1. hexagonal Sr$_{3}$AuAl$_{3}$Ge$_{2}$ [P$\bar{6}$2m]: r²SCAN calculated band gap 0.00 eV
2. tetragonal Zr$_{4}$ZnP [P4/mcc]: r²SCAN colour CIELAB (L*) 80, colour CIELAB (a*) 1, colour CIELAB (b*) 4, colour CIELAB (C*) 4
3. CaCuAu4Zn2 [R-3m]: r²SCAN permittivity at 633 nm (ε1) -15, permittivity at 633 nm (ε2) 13
4. hexagonal Cs$_{3}$Mo$_{2}$O$_{6}$F$_{3}$ [P6$_{3}$/mmc]: r²SCAN electron effective mass 28.00 m_e
5. tetragonal Zr$_{2}$Rh [I4/mcm]: r²SCAN plasma frequency 3.59 eV, rms Fermi velocity 2.64 ×10⁵ m/s, resistivity times mean free path 11.1 ×10⁻¹⁶ Ω m², lowest plasma frequency 3.56 eV, highest plasma frequency 3.66 eV, resistivity times mean free path along best axis 10.5 ×10⁻¹⁶ Ω m²
6. monoclinic CaMo$_{3}$O(PO$_{4}$)$_{3}$ [P2$_{1}$/m]: r2SCAN+U mean Bader charge (Ca) 1.70 e, mean Bader charge (Mo) 2.06 e, mean Bader charge (P) 3.88 e, mean Bader charge (O) -1.50 e
7. rhombohedral FrUCl$_{6}$ [R$\bar{3}$m]: r2SCAN+U shifted to the HSE06 gap refractive index at long wavelengths 1.76, electronic permittivity 3.11, refractive index at 589 nm 1.81, birefringence at long wavelengths 0.017, birefringence at 589 nm 0.018, Abbe number 21
8. rhombohedral Ba$_{2}$FePtO$_{6}$ [R$\bar{3}$m]: HSE06 calculated least direct gap 0.36 eV